Calculated properties

| formula | case | method | remark | result |
|---|---|---|---|---|
| a 4-atom Sb cluster on Ru(0001), with a full layer of H in fcc hollows | lowest form found, unreacted with the surface | r2SCAN+rVV10 | this method missed its lab check | binding energy per atom relative to free atoms (positive = bound) 3.23 eV; energy to split into supported clusters of 2 and 2 atoms -0.44 eV |
| Nb_3/α-cristobalite SiO2(101), F coverage 4.9 per nm² | minimum-energy configuration found, non-reacted with the surface | rev-vdW-DF2 | the same calculation in r2SCAN+rVV10 missed its lab check; a much lower form may have been missed; rests on an intact structure that is metastable against reacting with the surface; the program warned about an electronic state; the flat form isn't level | binding energy per atom relative to free atoms (positive = bound) 3.82 eV |
| Nb_6/θ-TaN(0001):NH (1 ML, on the next N sites) | minimum-energy configuration found, non-reacted with the surface | PBEsol | the same calculation in r2SCAN+rVV10 missed its lab check; a larger cell may hold a lower, longer shape; rests on an intact structure that is metastable against reacting with the surface; the program warned about an electronic state; an idealized termination | binding energy per atom relative to free atoms (positive = bound) 5.79 eV |
| Pd2 cluster adsorbed on clean InP(110) | energetically lowest form found, including reactive binding to the surface | HSE06+D3(BJ)//r2SCAN+rVV10 | the same calculation in r2SCAN+rVV10 missed its lab check; an atom lies within the surface; it reacts with the surface, and a lower structure may well be missing | binding energy per atom relative to free atoms (positive = bound) 3.51 eV |
| cluster of 2 Nb atoms on the clean β-Mo2N(001) surface | minimum-energy configuration found, non-reacted with the surface | PBEsol | the same calculation in r2SCAN+rVV10 missed its lab check; rests on an intact structure that is metastable against reacting with the surface; the program warned about an electronic state | binding energy per atom relative to free atoms (positive = bound) 6.37 eV |
| Nb6 cluster adsorbed on clean GaAs(110) | minimum-energy configuration found, non-reacted with the surface | PBEsol | the same calculation in r2SCAN+rVV10 missed its lab check; an atom lies within the surface; a larger cell may hold a lower, longer shape; rests on an intact structure that is metastable against reacting with the surface; the program warned about an electronic state | binding energy per atom relative to free atoms (positive = bound) 6.44 eV |
| Sn6 cluster on Ir(111) | minimum-energy configuration found, non-reacted with the surface | PBEsol | the same calculation in r2SCAN+rVV10 missed its lab check; a larger cell may hold a lower, longer shape; the program warned about an electronic state | binding energy per atom relative to free atoms (positive = bound) 5.01 eV |
| Nb2 cluster adsorbed on clean RuAl(110) | minimum-energy configuration found, non-reacted with the surface | PBEsol | the same calculation in r2SCAN+rVV10 missed its lab check; the program warned about an electronic state | binding energy per atom relative to free atoms (positive = bound) 7.01 eV |
| Sn_4 cluster adsorbed on a freestanding MoS2 monolayer with a top-side S vacancy concentration of 1/16 | minimum-energy configuration found, non-reacted with the surface | PBEsol | the same calculation in r2SCAN+rVV10 missed its lab check; the program warned about an electronic state; the flat form isn't level | binding energy per atom relative to free atoms (positive = bound) 3.16 eV |
| a 6-atom Sn cluster on monolayer 1T-SnS2 | lowest form found, unreacted with the surface | PBEsol | the same calculation in r2SCAN+rVV10 missed its lab check; the program warned about an electronic state | binding energy per atom relative to free atoms (positive = bound) 3.07 eV |
| a 6-atom Nb cluster on monolayer 1T-HfS2 | lowest form found, unreacted with the surface | PBEsol | the same calculation in r2SCAN+rVV10 missed its lab check; rests on an intact structure that is metastable against reacting with the surface; the program warned about an electronic state | binding energy per atom relative to free atoms (positive = bound) 6.11 eV |
| Pt3 adsorbed on single-layer 1T-PtSe2 | minimum-energy configuration found, non-reacted with the surface | PBEsol | the same calculation in r2SCAN+rVV10 missed its lab check; rests on an intact structure that is metastable against reacting with the surface; the program warned about an electronic state | binding energy per atom relative to free atoms (positive = bound) 4.25 eV |